ωB97X-D3(BJ) gives gaseous GeCl3(OCH2CF3)⁺ (doublet, cation of: trichloro(2,2,2-trifluoroethoxy)germane) a Hirshfeld spin population on the 2,2,2-trifluoroethoxo ligand of 0.97.